DFT results

formula; space group; method; cell volume per atom [Å^3/atom]
tetragonal NbTi₄Ge₃; I4/mcm; r2SCAN meta-GGA; 16.1
orthorhombic CuCoZr; Cmcm; r2SCAN meta-GGA; 14.5
orthorhombic Sn₈CrGe₇F₄₈; Fmmm; DFT (PBEsol); 18.1
monoclinic V₈In₇BiO₂₈; C2; r2SCAN meta-GGA; 13.6